DFT results

Compound & System & Method & Isotropic hyperfine parameter A$_{iso}$ of ¹⁴N [MHz] & ¹⁴N dipolar HFCC A$_{dip}$ (A∥ = A$_{iso}$ + 2A_dip) [MHz] & Quadrupolar coupling constant C$_{Q}$ for nitrogen-14 [MHz] & Voronoi spin population of the atom [electrons] \\
\hline
aluminum nitride & Y substituting for Al complexed with Zr substituting for Al, charge 0, spin 1/2, about Cs symmetry, nucleus: N with 3 Al at 1.88 to 1.90 Å, 1 Zr at 2.15 Å and 1 Y at 2.93 Å, 2.15 Å from the atom with the most spin & DD-PBE0 on HSE06 geometries & -1.39 & 2.28 & -0.85 & 0.066 \\